With PBEsol+D3(BJ), we obtain for the (110) facet of MgO (10.5 Å film) a conduction band minimum below the vacuum level of 2.28 eV. As measured, MgO (Fm-3m) has an electron affinity of 1 eV.
Calculations on the (100) surface of SnGeO4 [I-4m2] (7.8 Å film) with r²SCAN yield a conduction band minimum below the vacuum level of 4.90 eV.